Task: estimate the GGA-PBEsol result for BaRaPdO3 (C2/c, monoclinic).
Answer: vt (polycrystal) 2.319 km/s and θD from the mean sound velocity 296.4 K

Q: What does HSE give for K2CaCdSb2 (P-4m2, tetragonal) (under uniaxial strain of -1.2% in the [100] direction)?
A: The computed min. direct gap is 1.266 eV, the E_strained − E_unstrained is 0.680 meV atom⁻¹ and the uniaxial stress (+ tensile, − compressive) is -0.521 GPa.

Task: estimate the TASK result for Na4BaP2 (R-3m, rhombohedral).
Answer: harmonic average of the effective mass of holes over crystal directions 1.013 m₀

Q: What does revTPSS give for Ba3Hf2O7 (I4/mmm, tetragonal)?
A: The computed min. direct gap is 3.772 eV.

Task: estimate the r²SCAN+rVV10 result for MnFe2ZnN (P4/mmm, tetragonal) (biaxially strained by +1% in the (110) plane).
Answer: total magnetic moment per atom 1.6 μ_B/atom

Task: estimate the HSE result for cubic perovskite BaNbO3 (Pm-3m) (at 5 GPa).
Answer: density of states N(E) averaged over approximately EF ± 0.2 eV 0.170 states/eV per atom

Q: What does r²SCAN give for rock-salt TaC (Fm-3m, cubic)?
A: The ΔEf is -0.7 eV/atom.
When it is measured, the formation enthalpy is -35 kcal/mol (298 K).

Q: What does rMS-RPBEl give for TaRu5 (P4/mmm, tetragonal) (in the TaCu5 lattice)?
A: The computed VBM–CBM gap is 0.0 eV.

Task: estimate the GGA-PBEsol result for GeSi7 (P-4m2) (-4.5% uniaxial strain along [001]).
Answer: E_strained − E_unstrained 14.12 meV atom⁻¹ and uniaxial stress (+ tensile, − compressive) -4.614 GPa

Task: estimate the r²SCAN+SOC result for AgCu5 (P4/mmm, tetragonal).
Answer: average volume per atom 12 Å³/atom

Q: What does HSE06+D3(BJ) give for AlOCl (Pmmn, orthorhombic)?
A: The computed VBM–CBM gap is 7.6 eV.

Task: estimate the Stillinger-Weber (force field) result for CdHg2Te3 (I-4m2).
Answer: average volume per atom 34 Å³/atom

Task: estimate the rMGGAC result for V4NbC4 (I4/m, tetragonal).
Answer: density of states N(E) averaged over approximately EF ± 0.2 eV 0.673 states/eV per atom

Q: What does DFT-LDA give for SnGe3 (Cm, monoclinic)?
A: The ΔEf is 0.0 eV/atom.

Task: estimate the HSE result for Y2Ga2AlN5 (R-3m, rhombohedral) (in the Y2Sc2AlN5 lattice).
Answer: computed min. direct gap 2.559 eV

Q: What does r²SCAN give for Ru2Pt (I4/mmm, tetragonal)?
A: The density of states N(E) averaged over approximately EF ± 0.2 eV is 0.851 states/eV per atom, the mean Fermi speed is 5.609 10⁵ m/s, the orientationally averaged unscreened plasma frequency is 7.781 eV, the intraband plasma energy for polarisation parallel to the basal plane is 8.570 eV, the ħω_p,c is 5.894 eV and the (ρλ)_avg over directions is 5.468 10⁻¹⁶ Ω m².